* non-crystalline InGaZnO₄, O atom (bonded to 2 In, 1 Ga and 1 Zn; 3.27 Å from the defect) at an O vacancy (charge 0; the missing O was bonded to 1 Ga and 3 Zn; nearest metals Zn at 1.7 Å, Zn at 1.8 Å, Ga at 1.8 Å, Zn at 2.6 Å and In at 3.4 Å): HSE06 on r2SCAN geometries (remark: such values missed their lab check; a learned potential made the glass) quadrupole coupling C_Q of ¹⁷O 2.20 MHz
* amorphous In-Ga oxide (In:Ga = 3:1), O atom (bonded to 4 In; to 3 In without the defect; 2.89 Å from the defect) at interstitial H (charge +1; as a hydroxyl; nearest metals In at 2.6 Å, In at 2.7 Å, In at 2.8 Å, In at 2.9 Å and In at 3.0 Å): LAK on r2SCAN geometries (remark: such values missed their lab check; a learned potential made the glass; includes a lasting rearrangement of the glass) quadrupole coupling C_Q of ¹⁷O -3.37 MHz
* amorphous In-Zn oxide (In:Zn = 1:2), O atom (bonded to 4 Zn at 1.95 to 2.11 Å), defect-free, quenched sample 1: r²SCAN (remark: such values missed their lab check; a learned potential made the glass) quadrupole coupling C_Q of ¹⁷O 3.11 MHz, field-gradient asymmetry η 0.43
* a-InGaZnO (In:Ga:Zn = 2:1:1), O atom (bonded to 3 In; 2.98 Å from the defect) at an O vacancy holding one H (charge +1; as H on metal; the missing O was bonded to 1 In, 1 Ga and 1 Zn; nearest metals Ga at 1.7 Å, Zn at 2.1 Å, In at 2.1 Å, In at 3.6 Å and In at 3.8 Å): r²SCAN (remark: such values missed their lab check; a learned potential made the glass) quadrupole coupling C_Q of ¹⁷O 5.22 MHz, field-gradient asymmetry η 0.16
* a-InGaZnO (In:Ga:Zn = 10:1:1), O atom (bonded to 4 In; 2.68 Å from the defect) at an O vacancy (charge +2; the missing O was bonded to 4 In; nearest metals In at 2.3 Å, In at 2.4 Å, In at 2.4 Å, In at 2.8 Å and In at 3.4 Å): LAK on r2SCAN geometries (remark: such values missed their lab check; a learned potential made the glass; the sign means little, as η is near 1) quadrupole coupling C_Q of ¹⁷O -2.16 MHz
* indium zinc oxide (amorphous, 5 In per 1 Zn), O atom (bonded to 3 In and 1 Zn at 2.01 to 2.27 Å), quenched, defect-free, sample ID 2: HSE06 on r2SCAN geometries (remark: such values missed their lab check; a learned potential made the glass) quadrupole coupling C_Q of ¹⁷O 5.44 MHz
* a-InGaZnO (In:Ga:Zn = 5:1:6), O atom (bonded to 2 In and 1 Ga; to 1 In, 1 Ga and 1 Zn without the defect; 3.82 Å from the defect) at an O vacancy holding two H (charge 0; as two H on metals; the missing O was bonded to 2 In and 1 Ga; nearest metals Ga at 1.8 Å, In at 2.1 Å, Zn at 3.0 Å, In at 3.2 Å and Zn at 3.4 Å): HSE06 on r2SCAN geometries (remark: such values missed their lab check; a learned potential made the glass; includes a lasting rearrangement of the glass) quadrupole coupling C_Q of ¹⁷O 5.74 MHz
* amorphous In-Ga-Zn oxide (In:Ga:Zn = 1:1:4), O atom (bonded to 2 Ga and 1 Zn; 2.91 Å from the defect) at an O vacancy holding one H (charge +1; as H on metal; the missing O was bonded to 2 Ga and 1 Zn; nearest metals Zn at 1.9 Å, Ga at 1.9 Å, Ga at 1.9 Å, Ga at 3.2 Å and Ga at 3.4 Å): r²SCAN (remark: such values missed their lab check; a learned potential made the glass) quadrupole coupling C_Q of ¹⁷O 4.72 MHz, field-gradient asymmetry η 0.55
* indium gallium oxide (amorphous, 1 In per 1 Ga), O atom (bonded to 2 In and 1 Ga at 1.84 to 2.10 Å), quenched, defect-free, sample ID 3: r²SCAN (remark: such values missed their lab check; a learned potential made the glass) quadrupole coupling C_Q of ¹⁷O 5.31 MHz, field-gradient asymmetry η 0.18